Computed values

1. cyclo[C(C(CH)(CH₃))CHCHC(CH₃)CHCH]* → cyclo[C(C(CH)(CH₃))CHCHC(CH₂)CHCH]* + H* on Ru(101̄1): harmonic transition-state theory on RPBE//rev-vdW-DF2 log10 of the forward rate constant in s⁻¹ at 200 °C 10.3, log10 of the forward rate constant in s⁻¹ at 300 °C 10.7, log10 of the forward rate constant in s⁻¹ at 400 °C 11.0, base-10 logarithm of the per-site reverse rate constant in s⁻¹ at 300 °C and unit coverages 7.1
2. aqueous cleavage of the Si-Sb bond of SiH2(OH)-SbH2 (a cluster model of antimony-doped silicon) by HF2⁻, 3 further explicit waters, etchant at 1 mol/L, associative path: B3LYP-D4/C-PCM (remark: this method missed its lab check; the vibrations don't confirm a saddle) free-energy increase ΔG at 25 °C between the two states identified by ωB97M-V as setting the barrier 53.5 kJ/mol
3. 4-layer MoS₂ with AbA BcB CbC BaB stacking, sites lettered from the bottom, anions in capitals: DFT-LDA (remark: not checked against measurements) valence band maximum with respect to the top-surface vacuum level -5.532 eV, conduction band minimum relative to the top vacuum level -4.678 eV
4. amorphous indium gallium zinc oxide with an atomic ratio of In:Ga:Zn = 1:3:2, O atom (neighbours Ga at 1.85 Å (which has 4 O), In at 2.14 Å (4 O), Zn at 2.14 Å (4 O), Zn at 2.16 Å (5 O); 2.4 Å from the defect) at an O vacancy (charge +2; the missing O was bonded to 1 In, 1 Ga and 2 Zn; nearest metals In at 2.4 Å, Zn at 2.5 Å, Zn at 2.8 Å, Ga at 3.0 Å and Ga at 3.3 Å), 1 eV broadening, energy scale calibrated to ZnO's measured peak: LAK with a full core hole on r2SCAN geometries (remark: not checked against measurements; a learned potential made the glass) maximum cross-section σ_max of the 1st of 4 O K-edge absorption peaks 1.25 Mb, O K-edge XANES peak height (absolute cross section, 2nd of 4 peaks) 0.96 Mb, σ_peak (O K-edge XAS, peak 3 of 4) 0.43 Mb, O K-edge XAS peak cross-section (peak 4 of 4) 0.34 Mb